Crystal; Space group; Case; Theory; Computed band gap [eV]
O4 Rb2 U1(100) surface; No. 139; 4.3 Å slab; HSE06 hybrid DFT; 3.7
KScTe4; P4/nbm; -; HSE06 hybrid DFT; 0.4